First-principles data

## wurtzite MgTe
PET-OMAD-S (machine-learned potential) results
VRH shear modulus G: 11.44 GPa
isotropic Young's modulus in the Voigt–Reuss–Hill (VRH) scheme: 31.06 GPa
energy relative to zinc blende: -1.44 meV atom⁻¹
Poisson's ratio (Hill): 0.358
polycrystalline longitudinal sound velocity: 3.694 km s⁻¹
polycrystalline transverse sound velocity: 1.739 km s⁻¹

## NbAl [Cmcm, no. 63]
DFT (r2SCAN) results
DOS near E_F (about ±0.2 eV): 0.301 states/eV per atom
average electron speed at the Fermi level: 4.949 10⁵ m/s

## B2 KH, -1.2% (001) biaxial strain
PET-OMat-S+D3(BJ) (machine-learned potential) results
remark: without LO-TO splitting
highest optical phonon frequency at Γ: 475 cm^-1

## HfTiNi2W2 [Imm2, no. 44]
DFT (r2SCAN) results
formation energy from the elements: -0.06 eV per atom

## NbCu5 [F-43m]
DFT (PBEsol) results
DOS near E_F (about ±0.2 eV): 0.488 states/eV per atom
VRH shear modulus G: 78.18 GPa
isotropic Young's modulus in the Voigt–Reuss–Hill (VRH) scheme: 204.9 GPa
second-order elastic constant C11: 260.7 GPa
second-order elastic constant C12: 140.0 GPa
second-order elastic constant C44: 92.99 GPa

## Hf2ZrNbN4 [Pmmm, no. 47]
MACE-MPA-0 (machine-learned potential) results
mean atomic volume: 11.7 Å3/atom

## Y2NiZnSi2 [Pmm2, no. 25]
hybrid DFT (HSE06) results
formation energy from the elements: -0.78 eV per atom

## Mo4C3 [I4/mmm, no. 139]
DFT (r2SCAN) results
formation energy from the elements: -0.04 eV per atom

## AlIn5P6 [P-31m, no. 162]
WC results
DOS near E_F (about ±0.4 eV): 0.369 states/eV per atom

## MgHfIrIn [F-43m]
DFT (r2SCAN) results
maximum zone-centre phonon frequency ω_max of the modelled cell: 303.7 cm^-1

## NaRhF6 [R-3, no. 148], -2.4% (0001) biaxial strain
DFT (PBEsol) results
lowest optical phonon frequency at Γ (imaginary shown as negative): 67.62 cm^-1

## Ag3NbSeTe3 [R3m]
r²SCAN+D3(BJ) results
effective mass of electrons: 0.34 mₑ